First-principles data

Formula; Case; Theory; Remark; Result
MoO2Br2(a) → MoOBr2(a) + O(a) on the Mo(110) surface with a preadsorbed hydrogen density of 5.3 atoms/nm²; periodic surface cell of 1.12 square nanometres; harmonic transition-state theory on r2SCAN+rVV10//rev-vdW-DF2; "the same calculation in rev-vdW-DF2 missed its lab check on clean surfaces' barriers; the barrier may be too high, as the path starts above the reactants' lowest state; may be too fast, as any rise to the separated fragments isn't counted"; log10 of the reactive sticking coefficient at 300 °C, neglecting site blocking by the layer 0.0
SiH4* dissociation to SiH3* and H* on the Co/Si-terminated CoSi(100) surface at a preadsorbed Co coverage of 20.5 nm⁻²; periodic surface cell of 1.17 square nanometres; harmonic transition-state theory on r2SCAN+rVV10//rev-vdW-DF2; "the same calculation in rev-vdW-DF2 missed its lab check on clean surfaces' barriers; the energy of spin polarization is rev-vdW-DF2's; the barrier may be too low, as DFT didn't follow the whole path; the slab's lower magnetic state isn't used"; log10 of the reactive sticking coefficient at 300 °C 0.0
the reaction SiF2I2* → SiFI2* + F* on Si-terminated hexagonal MoSi2(10-11); -; harmonic transition-state theory on RPBE//rev-vdW-DF2; -; log10 of the reactive sticking coefficient at 300 °C -16.4
reaction Rh(cod)(Cp)* → Rh(cyclo[CCHCHCHCH])(cod)* + H* on Rh(111) precovered with 3.8 NH per nm²; 1.57 nm² cell, cod: 1,5-cyclooctadiene; harmonic transition-state theory on r2SCAN+rVV10//rev-vdW-DF2; "the same calculation in rev-vdW-DF2 missed its lab check on clean surfaces' barriers; any barrier to entering the layer is left out; the slab's lower magnetic state isn't used; may be too fast, as any rise to the separated fragments isn't counted"; log10 of the reactive sticking coefficient at 300 °C, neglecting site blocking by the layer 0.0